First-principles data

r2SCAN+rVV10 run on Rb2CePd3S6 (space group Fmmm) finished: average QTAIM atomic volume of Rb = 27.2 Å^3, average QTAIM atomic volume of Ce = 18.1 Å^3, average QTAIM atomic volume of Pd = 19.7 Å^3, average QTAIM atomic volume of S = 27.4 Å^3
DFT (r2SCAN) run on WAl5 (space group P6_322) finished: bulk modulus B = 140 GPa
DFT (r2SCAN) run on ordered SrCu2Sn1.5Ge0.5 (space group P-4m2) finished: mean Bader effective charge QB of Sr = 1.38 e, mean Bader effective charge QB of Cu = -0.37 e, mean Bader effective charge QB of Sn = -0.29 e, mean Bader effective charge QB of Ge = -0.42 e
DFT (r2SCAN) run on ZrTi5Co6 (space group Cmmm) finished: plasma energy = 4.04 eV, rms band velocity at the Fermi level = 3.92 ×10⁵ m/s, ρλ = 12.6 ×10⁻¹⁶ Ω m², smallest intraband plasma frequency = 3.91 eV, ωp,max = 4.12 eV, best-axis ρλ = 12.1 ×10⁻¹⁶ Ω m²
DFT (r2SCAN) run on Mg3Ru2CuSn3 (space group P-62m) finished: N(EF) with SOC = 0.41 per eV per atom
r2SCAN + SOC run on SrB2Se4 (space group P21/c) finished: valence-band spin splitting = 0.00 meV, valence-band spin-splitting coefficient α = 0.00 eV Å, spin splitting of the conduction band = 0.00 meV, k-linear conduction-band spin-splitting coefficient = 0.00 eV Å
DFT (r2SCAN) run on Sc6N5 (space group C2/m) finished: ħω_p (intraband, unscreened) = 3.03 eV, minimum Drude plasma frequency over polarization directions = 2.91 eV, energy of the lowest-lying plasmon = 13.28 eV, opaque-surface solar absorptance α_sol = 68 %, visible transmittance T_vis at a film thickness of 10 nm = 65 %, width of the hyperbolic region = 0.00 eV
r2SCAN shifted to the HSE06 gap run on RbSrNbO4 (space group P2_1/m) finished: refractive index in the long-wavelength limit = 1.70, high-frequency dielectric constant = 2.90, RI at 589 nm = 1.73, birefringence in the long-wavelength limit = 0.081, birefringence at 589 nm = 0.087, constringence = 40
DFT (r2SCAN) run on CeIr3B2 (space group P6/mmm) finished: imaginary part of the interband dielectric function at 3 eV = 18, imaginary part of the interband dielectric function at 5 eV = 9.5
DFT (r2SCAN) run on Fr2Rb3IO6 (space group C2/m) finished: E_f = -1.26 eV atom⁻¹
DFT (r2SCAN) run on Sr2CaMoO6 (space group P21/c) finished: shear modulus μ = 63.1 GPa, elastic modulus = 162 GPa, Poisson ratio (ν) = 0.29, ρ = 4.90 g/cm^3, modulus of hydrostatic compression = 126 GPa, AU = 0.20
DFT (r2SCAN) run on RuCuZn (space group P4/nmm) finished: unsigned quadrupole coupling constant (QCC) of Zn = 1.91 MHz, highest zero-field quadrupole resonance frequency of the Zn nuclei = 0.572 MHz
r2SCAN+rVV10 run on K3Y2PuSe6 (space group C2/m) finished: calculated minimum direct band gap = 0.99 eV, calculated fundamental gap including spin–orbit effects = 0.86 eV
DFT (r2SCAN) run on Y5Co (space group C2/m) finished: stiffness matrix element C11 = 84.4 GPa, stiffness matrix element C12 = 22.4 GPa, stiffness matrix element C13 = 21.3 GPa, stiffness matrix element C22 = 101 GPa, stiffness matrix element C23 = 27.8 GPa, stiffness matrix element C33 = 68.5 GPa
DFT (r2SCAN) run on Pd8InBi2 (space group Immm) finished: reflectance at a wavelength of 450 nm = 54 %, reflectance at a wavelength of 550 nm = 61 %, reflectance at a wavelength of 633 nm = 63 %, reflectance at a wavelength of 650 nm = 64 %
r2SCAN shifted to the HSE06 gap run on Gd2(CN2)NCl (space group Cmmm) finished: refractive index na at 589 nm = 2.27, n (E ∥ b, λ = 589 nm) = 2.35, n (E ∥ c, λ = 589 nm) = 2.21
DFT (r2SCAN) run on TaSnSb (space group Fddd) (remark: metallic, and in good metals electrons carry most of the heat) finished: B/G = 1.50, P-wave velocity VP = 4.61 km s⁻¹, shear sound velocity = 2.74 km s⁻¹, average elastic wave velocity vm = 3.03 km s⁻¹, Debye temperature θD = 322 K, minimum phonon thermal conductivity = 0.71 W/m·K
DFT (r2SCAN) run on Sm4MgRh (space group F-43m) finished: imaginary part of the interband dielectric function at 3 eV = 12, imaginary part of the interband dielectric function at 5 eV = 4.1
DFT (r2SCAN) run on Sc2Cu2Al (space group P4/mbm) finished: ħω_p (intraband, unscreened) = 4.21 eV, minimum Drude plasma frequency over polarization directions = 3.33 eV, energy of the lowest-lying plasmon = 13.81 eV, −ε′/ε″ (633 nm) = 0.15, opaque-surface solar absorptance α_sol = 38 %, visible transmittance T_vis at a film thickness of 10 nm = 26 %
r2SCAN+rVV10 run on Ca2Bi10O17 (space group P1) finished: stiffness matrix element C24 = 2.5 GPa, stiffness matrix element C25 = 2.1 GPa, stiffness matrix element C26 = 7.5 GPa, stiffness matrix element C34 = -1.3 GPa, stiffness matrix element C35 = 3.3 GPa, stiffness matrix element C36 = -2.1 GPa
DFT (r2SCAN) run on Bi3ScO7 (space group C222_1) finished: average QTAIM atomic volume of Bi = 16.5 Å^3, average QTAIM atomic volume of Sc = 8.6 Å^3, average QTAIM atomic volume of O = 14.0 Å^3
r2SCAN+rVV10 run on PbAuF5 (space group C2/c) finished: main component Vzz of the EFG tensor at Pb = 22.9 ×10²¹ V/m², ηQ(Pb) = 0.63
DFT (r2SCAN) run on La4SnGeO (space group Cmcm) finished: mean Bader effective charge QB of La = 1.36 e, mean Bader effective charge QB of Sn = -2.01 e, mean Bader effective charge QB of Ge = -1.99 e, mean Bader effective charge QB of O = -1.43 e
r2SCAN + SOC run on Sr2Zn3O5 (space group Immm) finished: valence-band spin splitting = 0.00 meV, valence-band spin-splitting coefficient α = 0.00 eV Å, spin splitting of the conduction band = 0.00 meV, k-linear conduction-band spin-splitting coefficient = 0.00 eV Å